Calculated properties

- trigonal LiCrS2 [P-3m1, No. 164], on the lattice of LiCrSe2: r2SCAN0 calculated band-gap energy 3.18 eV